## monoclinic hafnium dioxide [No. 14], Sr-on-Hf substitution next to a F-on-O substitution, charge -1, on the O site with 3 Hf at 2.04 to 2.14 Å, atom: F with 2 Hf at 2.07 to 2.20 Å, 1 Sr at 2.30 Å and 3 O at 2.43 to 2.67 Å, part of the defect
HSE06 ΔSCF on r²SCAN geometries results
remark: such values missed their lab check, which had only other elements
core-level F 1s binding-energy shift (relative to F on O's site at charge +1): -0.75 eV

## hydroxylated α-Al2O3(0001), with 15.3 bridging OH per nm², reaction O-H* + O-Al(OiPr)2* → (O)2Al(OiPr)* + iPrOH (later ligand exchange; following O-H* + Al(OiPr)3 → O-Al(OiPr)2* + iPrOH; the grafted Al is bonded to one O and two OH of the surface), 1.37 nm² cell
r²SCAN+rVV10 results
highest occupied level of the slab (before the step, relative to vacuum): -5.58 eV
lowest unoccupied level of the slab (before the step, relative to vacuum): -0.78 eV
change in the cell's outward dipole (at the transition state, from the surface before the step): 0.25 e Å